DFT results

crystal & method & remark & Schottky barrier to the conduction band [eV] & Schottky barrier to the valence band [eV] \\
\hline
Nb(110)–1L-MoSSe (Se side down) interface & r2SCAN+rVV10 with HSE06 band edges & this method failed a lab check: a barrier's change between two contacts, against spectra & 0.877 & 1.07 \\
Pd$_2$Si(11$\bar{2}$1)/Si$_2$N$_2$O(100) interface & r2SCAN+rVV10 with HSE06 band edges & this method failed a lab check: a barrier's change between two metals on one substrate & 3.95 & 2.70 \\
Cr(100)/trigonal Si$_3$N$_4$(10$\bar{1}$0) interface & r2SCAN+rVV10 with HSE06 band edges & this method failed a lab check: a barrier's change between two metals on one substrate & 3.50 & 2.64 \\
TiSi contact to 6H-SiC(0001) & r2SCAN with HSE06 band edges & this method failed its lab check & 0.92 & 1.99 \\
P63/mmc Zr(0001) on Pnma GeS(100) & r2SCAN+rVV10 with HSE06 band edges & this method failed a lab check: a barrier's change between two metals on one substrate & 1.24 & 0.45 \\
Cu$_2$GeTe$_3$(010)/InGa$_3$N$_4$(010) [wurtzite (11-20)] interface & r2SCAN+rVV10 with HSE06 band edges & this method failed a lab check: a barrier's change between two metals on one substrate & 0.55 & 1.64 \\
AuSn$_4$(010)/Ba$_2$ZrO$_4$(001) interface & r2SCAN+rVV10 with HSE06 band edges & this method failed a lab check: a barrier's change between two metals on one substrate & 1.75 & 2.86 \\
V$_3$Si contact to BP(110) & r2SCAN with HSE06 band edges & this method failed a lab check: a barrier's change between two contacts on one III–V crystal; this method failed a lab check: a barrier's change between two nitrides or other such compounds on Si or Ge & 1.30 & 0.65 \\
Ti$_3$Sb contact to 4H-SiC(0001) & r2SCAN with HSE06 band edges & this method failed its lab check & 0.96 & 2.18 \\
Bi$_4$Se$_3$(0001)/CaCN$_2$(01$\bar{1}$2) interface & r2SCAN+rVV10 with HSE06 band edges & this method failed a lab check: a barrier's change between two metals on one substrate & 4.21 & 0.64 \\
IrSi contact to GaN(10$\bar{1}$0) & r2SCAN with HSE06 band edges & this method failed its lab check & 0.92 & 2.23 \\
Ti(11$\bar{2}$0)–1L-MoSi$_2$N$_4$ interface & r2SCAN+rVV10 with HSE06 band edges & this method failed a lab check: a barrier's change between two contacts, against spectra & -0.055 & 2.432 \\
VP(10$\bar{1}$0)/Sr$_2$NBr(10$\bar{1}$1) interface & r2SCAN+rVV10 with HSE06 band edges & this method failed a lab check: a barrier's change between two metals on one substrate & 2.24 & 0.64 \\
Ba$_3$SnO(110)/rhombohedral BaTiO$_3$(11$\bar{2}$0) interface & r2SCAN+rVV10 with HSE06 band edges & this method failed a lab check: a barrier's change between two metals on one substrate & 0.18 & 3.48 \\
TaPd$_3$ contact to InGaP$_2$(110) & r2SCAN with HSE06 band edges & this method failed its lab check & 0.79 & 0.95 \\
PdGe contact to 4H-SiC(000$\bar{1}$) & r2SCAN with HSE06 band edges & this method failed its lab check & 1.03 & 2.11 \\